DFT results

Compound & Case & Functional & Remark & d$_{min}$(C–Ru), adsorbate C to surface Ru [angstrom] & d$_{max}$(C-C) within the adsorbate [angstrom] & C–H bond length in the adsorbate [angstrom] \\
\hline
CH$_2$C(C)CHC adsorbed on Ru(0001) with an O precoverage of 9.8 nm⁻² & surface cell area 1.02 nm² & rev-vdW-DF2 & the layer rearranges into a higher form than its reference, and a lower one may exist & 1.96 & 1.48 & 1.09 \\